Computed values

Cu(111) (clean surface), reaction SiMe2Cl2 → C2H5Cl2Si* + H* (by C-H scission; SiMe2Cl2 = dichlorodimethylsilane), 0.88 nm² cell | r2SCAN+rVV10 | dTS(C–H) of the bond cleaved in the reaction 1.64 Å | lower limit of the transition-state imaginary frequency 1057 cm-1